Calculated properties

1. NbNi4 (I4/m): GGA-PBEsol single-crystal elastic constant C33 299.8 GPa, single-crystal elastic constant C44 118.4 GPa, Poisson's ratio (Voigt–Reuss–Hill average) 0.343, v$_{L}$ (polycrystal) 6.002 km s⁻¹, transverse sound velocity v$_{t}$ of the polycrystalline aggregate 2.938 km s⁻¹, Debye temperature from elastic constants 433.9 K
2. orthorhombic Nd$_{2}$CoO$_{4}$ (Fmmm): GGA-PBEsol (remark: not the ground state) volume per atom 12.1 Å³/atom
3. GaAl3B2N6 (P3m1): HSE06@PBE computed energy gap 4.89 eV
4. tetragonal AgIn (P4/mmm), -0.5% biaxial strain parallel to (100): GGA-PBEsol volume per atom 19.8 Å³/atom
5. orthorhombic ScB$_{2}$N$_{3}$ (Amm2): revPBE (remark: doubtful: it includes the strain energy of another functional's geometry) E$_{form}$ -0.91 eV per atom
6. hexagonal AlTiGeN (P$\bar{6}$m2), pressurized to 3 GPa: rev-vdW-DF2 change in cell volume -5.833 %
7. orthorhombic GeSb$_{2}$SeTe$_{3}$ (Imm2): GGA-PBE volume per atom 32.7 Å³/atom
8. Cs2MnS2 (Ibam): GGA-PBEsol max. atomic spin moment m$_{s}$ 4.325 μB